Simulation summary

Formula & Symmetry & Theory & Result \\
\hline
PdV₃N & #221 & HSE06 & B_0 260 GPa \\
B₇NP₆ & #146 & GFN1-xTB (tight binding) & volume per atom 10.9 Å³/atom \\
ZnHgCdSe₃ & #44 & r2SCAN & heat of formation -0.60 eV/atom \\
Ti3Mn3IrRh2Sn3 & Imm2 & PET-OMat-S (machine-learned potential) & heat of formation -0.44 eV/atom \\